Simulation summary

[HSE06] Ge adatom on a freestanding 2H-WS2 monolayer (remark: such sites, shapes and spins missed their lab check): M_tot (spin only, q = +2) = 0.0 μ_B, nearest-neighbor Ge–S distance in charge state +2 = 2.44 Å, height of the Ge atom above the outermost atomic plane (q = +2) = 1.52 Å, Bader charge of the Ge atom in charge state +2 = 1.07 e, M_tot (spin only, q = +1) = 1 μ_B, nearest-neighbor Ge–S distance in charge state +1 = 2.48 Å
[HSE06 (relaxed in HSE06)] N_O defect in a-In-Ga-Zn-O with a cation ratio of In:Ga:Zn = 3:1:2 (remark: a learned potential made the glass; not checked against measurements, and a related check on crystals missed): standard deviation of the ε(+1/-1) transition level across defect sites = 0.23 eV, standard deviation of the ε(+1/0) transition level across defect sites = 0.49 eV, standard deviation of the ε(0/-1) transition level across defect sites = 0.52 eV, SD over sites of the (+1/-1) CTL above the VBM = 0.26 eV, SD over sites of the (+1/0) CTL above the VBM = 0.48 eV, SD over sites of the (0/-1) CTL above the VBM = 0.56 eV
[rev-vdW-DF2] bare anatase TiO2(101), ordered monolayer of the carboxylic acid C12H24O2 (R-COOH → RCOO* + H*, R = undecyl, H* on a surface anion), 5.17 molecules per nm², 2 per cell (remark: not checked against measurements): SAM formation energy per molecule vs the unfunctionalized surface and gas-phase precursor (negative if exothermic) = -2.07 eV, ΔE_rxn per unit area (vs uncoated surface + gas, negative if exothermic) = -10.7 eV/nm²
[HSE06 on r2SCAN+rVV10 geometries] free-standing Hf0.5Zr0.5O2 slab (parent phase: non-polar orthorhombic Pbcn, orientation: (100), cation layers: 5), 4.9 x 5.7 x 5.2 Å reference cell for hkl, interleaved Hf and Zr planes, uncovered surfaces (remark: not checked against measurements; the k-mesh can miss a band edge): Eea relative to the bulk conduction-band edge (mean of both sides) = 2.40 eV
[ωB97X-D3(BJ)] gaseous SbCl3(OH2), name: aquatrichloroantimony: Sb Hirshfeld charge = 0.48 e, partial charge per Cl atom (Hirshfeld) = -0.20 e, Hirshfeld charge on the aqua ligand = 0.09 e
[r2SCAN] In-Zn-O in the amorphous phase (In:Zn at. ratio 1:3), Zn atom (neighbours O at 1.96, 1.98, 1.99 and 2.05 Å; nearest metal Zn at 2.86 Å; 3.84 Å from the defect) at interstitial H (charge 0; as H on metal; nearest metals Zn at 1.9 Å, Zn at 2.2 Å, Zn at 2.7 Å, Zn at 2.7 Å and Zn at 2.9 Å) (remark: a learned potential made the glass; the isotropic part lacks core polarization; this form is never the stable one in HSE06): ⁶⁷Zn isotropic hyperfine parameter A_iso = 0.3 MHz, ⁶⁷Zn hyperfine coupling Axx (smallest-magnitude principal value) = -0.7 MHz, intermediate-magnitude principal value of the ⁶⁷Zn hyperfine tensor = -1.2 MHz, ⁶⁷Zn hyperfine coupling Azz (largest-magnitude principal value) = 2.7 MHz
[PBEsol] P21/c ZrO2 co-doped with 6.25% Al and 6.25% Y on the cation sublattice, charge-compensated by vacancies on 3.12% of O sites, fully relaxed, single Zr28Al2Y2O62 SQS (remark: not checked against measurements): min(apc, bpc, cpc) = 5.156 Å, intermediate pseudocubic lattice constant = 5.192 Å, longest pseudocubic lattice constant = 5.293 Å
[rev-vdW-DF2//r2SCAN+rVV10] AlN(10-10), with one NH2 on each top Al and one H on each top N, after adsorbing 6.5 HCl per nm², removal of one surface atom as AlCl3(g), 0.93 nm² cell (remark: not checked against measurements; an upper bound): minimum removal energy over the sites sampled, any ligands coming from the surface = 5.79 eV
[RPBE on r2SCAN+rVV10 geometries] MFM capacitor at 0 V (ferroelectric: tetragonal P4mm KNbO3 (001), both electrodes: Al (001)), 16 cation planes thick, ending in NbO2 below and KO above, fcc Al strained to fit the film, abrupt single-domain model, polarized toward the top interface (remark: the same calculation in HSE06 missed its lab check; an electrode reconstructed; sensitive to the k-mesh; carriers spilled into the film in r2SCAN+rVV10, so barriers and fields reflect a pinned band edge, not the interface): n-type SBH (polarization away from the interface) = -0.43 eV, conduction-band offset from the electrode Fermi level (P toward the interface) = -0.35 eV, Schottky barrier for holes ΦBp (P away from the contact) = 2.07 eV, Φp (P pointing toward the interface) = 1.99 eV
[transition-state theory on rev-vdW-DF2//r2SCAN+rVV10] amorphous Si3N4 with surface densities of 4.3 NH2 and 4.3 NH per nm², reaction N-H* + Ru(tmm)(CO)3 → N-Ru(CO)3(tmm·H)* (Ru(tmm)(CO)3 = tricarbonyl(trimethylenemethane)ruthenium) at a full inhibitor layer of benzotriazole (bound by benzotriazole + NH2* → C6H4N3* + NH3; 3.4 per nm²), in-plane cell area 1.16 nm², pressure of the gas 10 Pa (remark: not checked against measurements; a higher saddle may lie on the way; from a constrained structure, not a true saddle; its edge-sharing tetrahedra may be unusually reactive; one patch of a glass that a learned potential made; the product can fall back, so it assumes a further step that takes 1 s; the slab has a lower form; the true top may be higher; with estimated vibrations): log10(r_net / s⁻¹) per site at 150 °C, competing reactions neglected = -36.8, log10(r_net / s⁻¹) per site at 250 °C, competing reactions neglected = -32.4, log10(r_net / s⁻¹) per site at 350 °C, competing reactions neglected = -29.3
[PBEsol + Boltzmann transport with a constant mean free path] tetragonal Mo5Ge3 (I4/mcm, tetragonal), DFT-r2SCAN optimised crystal structure (remark: the same calculation in r2SCAN missed its lab check): apparent carrier density 1/(e·abs(⟨RH⟩)) at 295 K = 1.96 ×10²² cm⁻³, ratio of Hall mobility to mean free path (in nm) at 295 K = 1.91 cm²/Vs
[LDA] P42/nmc tetragonal HfO2 containing 12.5% lutetium and 12.5% niobium on the metal sites, fully relaxed, single Hf24Lu4Nb4O64 SQS (remark: not checked against measurements): mean electronic dielectric constant = 5.33
[binary-encounter-Bethe (BEB) theory on Hartree-Fock orbitals with an ωB97M-V threshold] gaseous Bi(OMe)2, name: dimethoxobismuth (remark: not checked against measurements): electron-impact total ionization cross section (TICS) at 8 eV = 0.0604 Å², electron-impact total ionization cross section (TICS) at 10 eV = 0.427 Å², electron-impact total ionization cross section (TICS) at 12 eV = 0.867 Å², electron-impact total ionization cross section (TICS) at 15 eV = 2.13 Å², electron-impact total ionization cross section (TICS) at 20 eV = 4.68 Å², electron-impact total ionization cross section (TICS) at 30 eV = 8.66 Å²
[transition-state theory on rev-vdW-DF2//r2SCAN+rVV10] amorphous SiO2 with 4.1 OH per nm², reaction O-H* + MoO2Cl2 → O-MoO2Cl* + HCl at a full inhibitor layer of pivalic acid (bound by tBuCOOH + OH* → C5H9O2* + H2O; 2.8 per nm²), less one molecule per cell,, 1.45 nm² cell, gas at 10 Pa (remark: not checked against measurements; one patch of a glass that a learned potential made; the slab has a lower form; with estimated vibrations): Ea(from adsorbed state, 400 °C) in the Arrhenius rate law = 0.72 eV, log10 of the forward rate constant from the adsorbed state (s⁻¹) at 400 °C = 7.9, log10 of the reverse rate constant in s⁻¹ at 400 °C = 10.9, log10 of the reaction probability at 400 °C = -7.0
[HSE06 on r2SCAN geometries] a-InGaZnO4, O atom (bonded to 2 Ga and 2 Zn; 2.68 Å from the defect) at an O vacancy holding one H (charge +1; as H on metal; the missing O was bonded to 2 Ga and 1 Zn; nearest metals Zn at 2.2 Å, Ga at 2.2 Å, Ga at 2.4 Å, Zn at 2.8 Å and Ga at 3.2 Å) (remark: such values missed their lab check; a learned potential made the glass): ¹⁷O C_Q = -3.03 MHz
[LDA] N-doped Pca2₁ ZrO2 with N substituting on 3.12% of the anion sublattice and compensating O vacancies on 1.56% of O sites, fully relaxed Zr32O61N2 supercell (remark: not checked against measurements): calculated bandgap energy (counting any defect levels) = 3.3 eV
[RPBE + defect scattering theory] CuAl2 (I4/mcm), substitutional boron on the copper site (remark: not checked against measurements): direction-averaged residual resistivity per atomic percent in the dilute limit = 2.61 μΩ cm per at.%
[DD-PBE0 on r2SCAN+rVV10 geometries] rutile-type TiO2–ZrO2 superlattice with (101) interfaces, period of 1 + 1 cation planes, relaxed to zero stress, Pc symmetry (remark: not checked against measurements): calculated bandgap energy = 4.0 eV
[r2SCAN+rVV10] hydrogenated amorphous silicon carbonitride (a-SiCN:H, 21 at.% H, Si46N32C26H28 cell), reaction Si-C + H2O → Si-OH + H-C of one molecule with one Si-C bond, precursor complex at one representative site, r(Si–C) = 1.9 Å, first shell of attacked Si: 2 N + 2 C, of leaving C: 2 H + 2 Si, at 107°, 110° and 112° from the C–Si bond (remark: the glass is a bond-switching model; other bonds change too): internuclear distance r between the attacked silicon and the leaving carbon = 1.93 Å, distance from the molecule-derived O to the attacked Si site = 3.11 Å, separation between the incoming molecule's O and the transferred H = 1.04 Å, C(leaving)–H(transferred) distance = 2.98 Å
[a collision-limit estimate on CCSD(T)//PBE0-D3(BJ)] gas-phase reaction MnF → Mn + F (remark: not checked against measurements): upper bound on log10(k∞/s⁻¹) at 200 °C = -33.9, upper bound on log10(k∞/s⁻¹) at 300 °C = -25.4, upper bound on log10(k∞/s⁻¹) at 400 °C = -19.5
[scalar-relativistic PBE0] lead–bismuth neutral-atom pair in isolation, unrestricted formalism, lowest electronic state obtained (remark: unlike r2SCAN's): twice the total spin projection (2S_z) at 0.9 Å = 3
[rev-vdW-DF2] the reaction AlCl3* → AlCl2* + Cl* on Al/Ni-terminated NiAl(110) (remark: this method puts whole depositions too far uphill): reaction energy at infinite separation of the adsorbed species = 0.25 eV
[scalar-relativistic r2SCAN] an isolated pair of neutral Ge and I atoms, lowest electronic state found, relative to the separate atoms (remark: not checked against measurements): interaction potential at an internuclear distance of 0.7 Å = 819.4 eV, interaction potential at an internuclear distance of 0.8 Å = 498.9 eV, interaction potential at an internuclear distance of 0.9 Å = 305.4 eV, interaction potential at an internuclear distance of 1 Å = 191.5 eV, interaction potential at an internuclear distance of 1.1 Å = 123.7 eV, interaction potential at an internuclear distance of 1.2 Å = 81.72 eV
[harmonic transition-state theory on rev-vdW-DF2] MoO2Br2(ads) → MoOBr2(ads) + O(ads) on Mo(110) at an O precoverage of 10.7 nm⁻², periodic surface cell of 1.12 square nanometres (remark: this method missed its lab check on clean surfaces' barriers; the layer has a lower arrangement that the search missed; the saddle has no imaginary mode on a rigid slab; the layer rearranges into a higher form than its reference, and a lower one may exist; an earlier saddle may be higher; may be too fast, as any rise to the separated fragments isn't counted): log10 of the reactive sticking probability at 300 °C, assuming no blocking by the layer = 0.0
[ωB97M-V//ωB97X-D3(BJ)] gas-phase dissociation AlMe2(NHtBu) → AlMe2 + NHtBu (remark: not checked against measurements): 0 K bond dissociation energy = 4.46 eV
[LDA] antipolar orthorhombic (Pbca) ZrO2 with Y on 3.12% of the cation sites and Nb on 3.12% of the cation sites, stress-free, one quasi-random Zr30YNbO64 cell (remark: not checked against measurements): min(apc, bpc, cpc) = 4.990 Å, intermediate pseudocubic lattice constant = 5.034 Å, longest pseudocubic lattice constant = 5.212 Å
[optB88-vdW//rev-vdW-DF2] reaction HCl* + O* → OH* + Cl* on Si-terminated Mo5Si3(110) (remark: not checked against measurements): reaction energy at infinite separation of the adsorbed species = -1.19 eV
[HSE06 (partly with r2SCAN force constants) + T-matrix and Boltzmann transport] zinc-blende InAs (F-43m), N on As's site, neutral, 1e20 defects/cm³ (remark: the same calculation in r2SCAN missed its lab check): κL at 200 K = 31.2 W m-1 K-1, κL at 400 K = 15.7 W m-1 K-1, κL at 600 K = 10.0 W m-1 K-1
[B2GP-PLYP-D3(BJ)//ωB97X-D3(BJ)] the gas-phase dissociative electron attachment e⁻ + EtC≡CEt → CH3CH2CC + C2H5⁻, parent molecule: 3-hexyne (remark: not checked against measurements): thermodynamic threshold energy at 0 K = 5.68 eV
[rev-vdW-DF2] adsorbed CoI2 on Al/Co-terminated CoAl(110): adsorption zero-point energy difference, adsorbed minus free state = 0.02 eV, Bader charge on the adsorbate (net) = -1.06 e, adsorption-induced work function change at a coverage of one adsorbate per 0.91 nm² = -0.51 eV, highest harmonic vibrational frequency of the adsorbate = 230 cm⁻¹
[scalar-relativistic CCSD(T)] an isolated pair of neutral Ne and Pt atoms, lowest electronic state found, relative to the separate atoms (remark: not checked against measurements): interaction potential at an internuclear distance of 0.7 Å = 366.8 eV, interaction potential at an internuclear distance of 0.8 Å = 222.6 eV
[RPBE] W at the fcc Rh Σ9 (221)[1-10] symmetric tilt GB, 0.87 nm² per solute atom (remark: only its sign in r2SCAN was checked against measurements): solute-induced change in the work of separation per solute atom in the Rice-Wang model, lowest-energy site on either fracture surface (negative = embrittling) = -0.21 eV